Computed values

r2SCAN predicts that an O atom (bonded to 1 In, 1 Ga and 2 Zn at 1.83 to 2.33 Å) in In-Ga-Zn oxide (amorphous, 1:3:6 metal atomic ratio) (defect-free, quenched sample 5) (remark: such values missed their lab check; a learned potential made the glass) has a ¹⁷O C_Q of 3.28 MHz and a η (EFG) of 0.56. LAK on r²SCAN geometries predicts that an O atom (bonded to 2 Ga and 1 Zn; 2.93 Å from the defect) at an O vacancy (charge +2; the missing O was bonded to 3 Ga; nearest metals Ga at 2.5 Å, Ga at 3.3 Å, Zn at 3.3 Å, Zn at 3.4 Å and Ga at 3.5 Å) in amorphous GaZnO_x (Ga/Zn = 2/1) (remark: such values missed their lab check; a learned potential made the glass; includes a lasting rearrangement of the glass) has a ¹⁷O C_Q of 4.42 MHz. HSE06 on r²SCAN geometries gives an O atom (bonded to 3 In and 1 Zn at 2.03 to 2.31 Å) in amorphous InZnO_x (In/Zn = 2/1) (defect-free, quenched sample 4) (remark: such values missed their lab check; a learned potential made the glass) a ¹⁷O C_Q of 3.06 MHz. LAK on r²SCAN geometries gives an O atom (bonded to 3 Zn; 3.14 Å from the defect) at an O vacancy holding two H (charge 0; as two H on metals; the missing O was bonded to 1 Ga and 3 Zn; nearest metals Zn at 2.0 Å, Ga at 2.2 Å, Zn at 2.3 Å, Zn at 2.3 Å and Ga at 3.3 Å) in amorphous Ga-Zn oxide (Ga:Zn = 1:2) (remark: such values missed their lab check; a learned potential made the glass) a ¹⁷O C_Q of 3.93 MHz. HSE06 on r²SCAN geometries predicts that an O atom (bonded to 2 In and 2 Ga; 2.54 Å from the defect) at an O vacancy with one H 4.3 Å away (charge -1; as H on metal; the missing O was bonded to 1 In and 2 Ga; the metals nearest to the vacant site are Ga at 1.6 Å, Ga at 1.7 Å, In at 1.8 Å, Ga at 2.7 Å and Ga at 4.2 Å) in amorphous InGaO_x (In/Ga = 1/1) (remark: such values missed their lab check; a learned potential made the glass; metals trap two of the electrons, and in HSE06 such forms are almost never as stable as charge +1; the sign means little, as η is near 1) has a ¹⁷O C_Q of -2.68 MHz. r2SCAN gives an O atom (bonded to 3 In and 1 Ga; 2.61 Å from the defect) at an O vacancy holding one H (charge -1; as H on metal; the missing O was bonded to 3 In and 1 Zn; nearest metals In at 1.8 Å, In at 2.1 Å, Zn at 2.2 Å, In at 2.3 Å and Ga at 3.2 Å) in amorphous In-Ga-Zn oxide (In:Ga:Zn = 2:1:1) (remark: such values missed their lab check; a learned potential made the glass; it may ionize in a larger cell; metals trap two of the electrons, and in HSE06 such forms are almost never as stable as charge +1) a ¹⁷O C_Q of -1.96 MHz and a η (EFG) of 0.71. r2SCAN gives an O atom (bonded to 2 Ga and 1 Zn at 1.85 to 1.94 Å) in In-Ga-Zn oxide (amorphous, 1:3:2 metal atomic ratio) (defect-free, quenched sample 6) (remark: such values missed their lab check; a learned potential made the glass; the sign means little, as η is near 1) a ¹⁷O C_Q of 5.81 MHz and a η (EFG) of 0.93. HSE06 on r²SCAN geometries gives an O atom (bonded to 3 In and 1 Zn; 2.77 Å from the defect) at an O vacancy (charge 0; the missing O was bonded to 4 In; nearest metals In at 1.8 Å, In at 2.1 Å, In at 2.2 Å, In at 2.8 Å and In at 3.5 Å) in In-Ga-Zn oxide (amorphous, 4:1:1 metal atomic ratio) (remark: such values missed their lab check; a learned potential made the glass; includes a lasting rearrangement of the glass) a ¹⁷O C_Q of -1.94 MHz. LAK on r²SCAN geometries gives an O atom (bonded to 3 In and 1 Zn; 3.79 Å from the defect) at interstitial H (charge -1; as H on metal; nearest metals In at 1.8 Å, In at 2.0 Å, Zn at 2.5 Å, Zn at 2.7 Å and In at 2.9 Å) in In-Ga-Zn oxide (amorphous, 5:1:3 metal atomic ratio) (remark: such values missed their lab check; a learned potential made the glass; usually not the lowest form at this charge) a ¹⁷O C_Q of 2.25 MHz. r2SCAN predicts that an O atom (bonded to 3 Ga; 3.48 Å from the defect) at an O vacancy (charge +2; the missing O was bonded to 4 Ga; nearest metals Ga at 2.0 Å, Ga at 2.1 Å, Ga at 2.5 Å, Ga at 2.7 Å and Ga at 3.1 Å) in amorphous Ga2O3 (remark: such values missed their lab check; a learned potential made the glass) has a ¹⁷O C_Q of 6.39 MHz and a η (EFG) of 0.60. LAK on r²SCAN geometries predicts that an O atom (bonded to 1 In and 2 Ga; 3.37 Å from the defect) at an O vacancy holding two H (charge 0; as two H on metals; the missing O was bonded to 1 In and 2 Ga; nearest metals Ga at 2.0 Å, Ga at 2.2 Å, In at 2.7 Å, In at 3.4 Å and In at 3.6 Å) in In-Ga-Zn oxide (amorphous, 3:1:1 metal atomic ratio) (remark: such values missed their lab check; a learned potential made the glass) has a ¹⁷O C_Q of 4.50 MHz. HSE06 on r²SCAN geometries gives an O atom (bonded to 2 In and 2 Ga at 1.88 to 2.59 Å) in amorphous In-Ga-Zn oxide (In:Ga:Zn = 1:2:1) (defect-free, quenched sample 8) (remark: such values missed their lab check; a learned potential made the glass; the sign means little, as η is near 1) a ¹⁷O C_Q of 3.50 MHz. HSE06 on r²SCAN geometries gives an O atom (bonded to 2 In and 2 Zn; 3.43 Å from the defect) at an O vacancy (charge 0; the missing O was bonded to 3 In and 1 Zn; nearest metals Zn at 1.9 Å, In at 1.9 Å, In at 2.1 Å, In at 2.3 Å and Ga at 3.3 Å) in amorphous In-Ga-Zn oxide (In:Ga:Zn = 2:1:3) (remark: such values missed their lab check; a learned potential made the glass) a ¹⁷O C_Q of 3.79 MHz. r2SCAN predicts that an O atom (bonded to 2 Ga and 2 Zn; 3.02 Å from the defect) at interstitial H (charge -1; as a hydroxyl; nearest metals Zn at 2.4 Å, Ga at 2.5 Å, In at 2.6 Å, Zn at 2.7 Å and Zn at 2.7 Å) in In-Ga-Zn oxide (amorphous, 1:4:1 metal atomic ratio) (remark: such values missed their lab check; a learned potential made the glass; it may ionize in a larger cell; metals trap two of the electrons, and in HSE06 such forms are almost never as stable as charge +1) has a ¹⁷O C_Q of 4.19 MHz and a η (EFG) of 0.20. LAK on r²SCAN geometries gives an O atom (bonded to 2 Ga; 3.88 Å from the defect) at interstitial H (charge +1; as a hydroxyl; nearest metals Ga at 2.4 Å, Ga at 2.5 Å, Zn at 2.8 Å, Zn at 2.8 Å and Ga at 3.0 Å) in amorphous GaZnO_x (Ga/Zn = 1/1) (remark: such values missed their lab check; a learned potential made the glass) a ¹⁷O C_Q of -5.21 MHz. r2SCAN predicts that an O atom (bonded to 1 In, 1 Ga and 1 Zn; 2.59 Å from the defect) at interstitial H (charge -1; as H on metal; nearest metals Ga at 1.6 Å, In at 2.0 Å, Zn at 3.0 Å, Ga at 3.1 Å and In at 3.5 Å) in In-Ga-Zn oxide (amorphous, 2:3:1 metal atomic ratio) (remark: such values missed their lab check; a learned potential made the glass; usually not the lowest form at this charge; includes a lasting rearrangement of the glass) has a ¹⁷O C_Q of 4.45 MHz and a η (EFG) of 0.51.